{"formula": "Al3InN4", "sg": "Cm", "case": "Cr_Al center", "xc": "r²SCAN, against HSE06's band edges", "defect's donor level, below the conduction-band bottom [eV]": 1.37, "defect's acceptor level, above the valence-band top [eV]": 3.22, "defect's deepest level, from the nearer band edge [eV]": 1.37}
{"formula": "(0 1 3) ErFeRu surface", "sg": "Imma", "xc": "r²SCAN+rVV10", "work function [eV]": 3.7}